DFT results

Compound & Space group & System & Functional & Total energy per atom referenced to zero strain [meV/atom] & Uniaxial stress (tension positive) [GPa] \\
\hline
SiC & R$\bar{3}$m, No. 166 & -0.8% [11$\bar{2}$0] uniaxial strain & GFN1-xTB (tight binding) & 0.776 & -2.659 \\
Al2PAs & P3m1 & +1.5% uniaxial strain along [11-20] & DFT-LDA & 1.720 & 1.724 \\